Simulation summary

* bare monoclinic HfO2(-111), C atom (in C4H12HfN2; bonded to 3 H and N; one of 4 alike) of the adsorbed product of the step Hf(NMe2)3* → Hf(NMe2)2* + NMe2* (earlier: Hf(NMe2)4 dissociates at its bond to NMe2), coverage 0.76 per nm²: r2SCAN ΔSCF on r2SCAN+rVV10 geometries (remark: its lab check passed, but had no case like this; the product may have lower forms) core-level C 1s binding energy (from the vacuum level of the adsorbate-free surface, calibrated to one measured line) 290.30 eV
* bare hexagonal La2O3(0001), C atom (bonded to H, O and 2 C) of intact adsorbed iPrOH, coverage 0.83 per nm²: r2SCAN ΔSCF on r2SCAN+rVV10 geometries (remark: its lab check passed, but had no case like this; a little less sure, as it converged slowly) core-level C 1s binding energy (from the vacuum level of the adsorbate-free surface, calibrated to one measured line) 291.11 eV
* bare Co(0001) slab, C atom (bonded to 3 H and N; one of 2 alike) of intact adsorbed 1,3-dimethylimidazol-2-ylidene, 1.19 nm⁻² coverage: RPBE ΔSCF on r2SCAN+rVV10 geometries (remark: its lab check passed, but had no case like this; the hole is probably overscreened in this small cell) core-level C 1s binding energy (from the Fermi level, calibrated to one measured line) 285.93 eV
* bare Ta(110) slab, C atom (in CH3; bonded to 3 H, and to 3 Ta of the surface; one of 2 alike) of reacted GaMe3 (split into CH3Ga (on Ta) and 2 × CH3 (on Ta)), 0.81 nm⁻² coverage: RPBE ΔSCF on r2SCAN+rVV10 geometries (remark: its lab check passed, but had no case like this; other products may be lower) core-level C 1s binding energy (from the Fermi level, calibrated to one measured line) 284.32 eV